Cs2NiH4 in #139, (100) surface, 9.1 Å slab; r²SCAN; surface energy γ 0.21 J m⁻²